DFT results

gallium arsenide (GaAs) (F-43m), under [110] uniaxial compressive stress; RPBE; compressive load per unit instantaneous area at 12% axial shortening: 15.7 GPa; compressive load per unit instantaneous area at 14% axial shortening: 18.3 GPa
HZO (HfZrO4) (Pc), Al_{Zr}, polar orthorhombic phase, Hf and Zr in alternate (001) planes, charge 0, spin 1/2, about C1 symmetry, nucleus: Al with 6 O at 1.92 to 2.00 Å, part of the defect, 1.97 Å from the atom with the most spin; DD-PBE0 on HSE06 geometries (remark: a lower, rearranged state exists; the isotropic part lacks core polarization); ²⁷Al Fermi contact coupling A_iso: -24.4 MHz; ²⁷Al dipolar hyperfine coupling b (A∥ = a_iso + 2b): 0.94 MHz
cyclo[C(CH2CH3)(SiCl2)CHCHCHCH] adsorbed on Ni-terminated δ-Ni2Si(100) (axes b < a < c); rev-vdW-DF2; largest Si-Cl bond length inside the adsorbate: 2.24 Å
gaseous TaMe4⁻, triplet, anion of: tetramethyltantalum; PBE0-D3(BJ)//ωB97X-D3(BJ) (remark: the singlet is spin-contaminated, so the true gap is probably about twice this); electronic energy of the singlet state with respect to the triplet state: 0.22 eV